When the band of the O-H stretch of weakly hydrogen-bonded OH bonded to Si (the lower in wavenumber of 2 such; one mode per cell) at the reacting site before the step O-HfCl3* + glycol → O-HfCl2(OCH2CH2OH)* + HCl (earlier: HfCl4 binds at O-H and loses Cl as HCl) on SiO2(101) (α-cristobalite, 4.9 single silanols/nm²) (A_cell = 1.6 nm²) is calculated with GGA-PBEsol (remark: not checked against measurements; rough, from few k-points), the sum of the two in-plane components of the infrared intensity per cell is 520 km/mol.